We ran PET-MAD-S 1.6 (machine-learned potential) on Zn replacing In (ZnIn) in Mg₃RhIn₃ (space group P6₃/mmc) (1 in 12) and found that its substitutional energy is 0.4 eV. When Y replacing Mo (YMo) in MoP₂ (space group Cmc2₁) (1 in 12) is calculated with r²SCAN+SOC (remark: doubtful: it includes the strain energy of another functional's geometry), the substitutional energy is 0.8 eV. We ran DFT (PBEsol) on Cl replacing B (ClB) in AlB2-type YB₂ (1 in 16) (remark: doubtful) and found that its substitutional energy is 0.6 eV. When Nb substituting for Ti in MgTiPd (space group P4/nmm) (1 in 8) is calculated with optB88-vdW (remark: doubtful: it includes the strain energy of another functional's geometry), the substitutional energy is 0.4 eV. When In replacing Si (InSi) (site 12 of 14) in ordered Ge₀.₁₂₅Si₀.₈₇₅ (space group R3m) (1 in 42) is calculated with DFT (r2SCAN) (remark: doubtful), the substitutional energy is 1.2 eV. We ran DFT-LDA on Se replacing Te (SeTe) in Ca₂TeCl₂ (space group P3̄m1) (1 in 6) (remark: doubtful: it includes the strain energy of another functional's geometry) and found that its substitutional energy is -0.1 eV. When Li replacing Cu (LiCu) (site 1 of 4) in PdAu₂Cu₄Sn₅ (space group P3m1) (1 in 12) is calculated with hybrid DFT (HSE06) (remark: doubtful), the substitutional energy is -0.3 eV. We ran r²SCAN+D3(BJ) on Br replacing Se (BrSe) (next to 6 Bi) in Bi₅SbSe₂Te₇ (space group P1) (1 in 4) (remark: doubtful) and found that its substitutional energy is 0.0 eV.